Formula	Theory	Result
+1% strained Au(111)	our DFT code (PBE)	d-band centre -3.34 eV; lowest exchange energy with the second layer 0.00 eV; height of OH above the scaling line 0.10 eV; overpotential of oxygen reduction 0.667 V
Ir supported on Rh-covered Pt(111) under an external strain of +2%	our DFT code (PBE)	d-band centre -2.07 eV; lowest exchange energy with the second layer 0.02 eV; height of OH above the scaling line 0.12 eV; overpotential of oxygen reduction 1.25 V
Pd/Ir(111)	VASP (RPBE)	d-band centre -2.02 eV; lowest exchange energy with the second layer 0.57 eV; height of OH above the scaling line 0.05 eV; overpotential of oxygen reduction 0.709 V
−1.5% strained Pt(111)	VASP (RPBE)	d-band centre -2.04 eV; lowest exchange energy with the second layer 0.00 eV; height of OH above the scaling line 0.29 eV; overpotential of oxygen reduction 0.577 V; overpotential of hydrogen evolution 0.18 V
Ni(111) facet	our DFT code (PBE)	d-band centre -1.57 eV; lowest exchange energy with the second layer 0.00 eV; height of OH above the scaling line -0.07 eV; overpotential of oxygen reduction 1.65 V
Ru/Re(0001) at −2% strain, 100 °C	VASP (RPBE)	d-band centre -1.39 eV; lowest exchange energy with the second layer 0.36 eV; CO adsorption energy -1.50 eV; CO coverage 0.50 ML
Pt3Sn/Ru/Pt(111) slab strained by −1.2% and held at 100 °C	our DFT code (PBE)	d-band centre -2.85 eV; lowest exchange energy with the second layer 0.55 eV; CO adsorption energy -1.10 eV; C-O stretch of atop CO 2057 cm⁻¹; CO coverage 0.25 ML
Rh3Ru/Ir(111)	our DFT code (PBE)	d-band centre -2.06 eV; lowest exchange energy with the second layer -0.33 eV; overpotential of oxygen reduction 1.60 V; overpotential of hydrogen evolution 0.31 V
Ir/Rh(111) slab with an applied strain of −1%	VASP (RPBE)	d-band centre -2.07 eV; lowest exchange energy with the second layer -0.01 eV; height of OH above the scaling line 0.10 eV; overpotential of oxygen reduction 0.901 V; overpotential of hydrogen evolution 0.17 V
Pt3Sn/Ir(111) under −2% strain at 150 °C	VASP (RPBE)	d-band centre -2.54 eV; lowest exchange energy with the second layer 0.78 eV; CO adsorption energy -0.647 eV; M-CO stretch of atop CO 486 cm⁻¹
Pd3Ag/Pd(111) at −2% strain, 60 °C	VASP (RPBE)	d-band centre -1.59 eV; lowest exchange energy with the second layer 0.20 eV; CO adsorption energy -1.62 eV; CO coverage 0.50 ML
Pd(111) (ε = −2%, T = 180 °C)	our DFT code (PBE)	d-band centre -1.89 eV; lowest exchange energy with the second layer 0.00 eV; M-CO stretch of atop CO 456 cm⁻¹; C-O stretch of atop CO 2062 cm⁻¹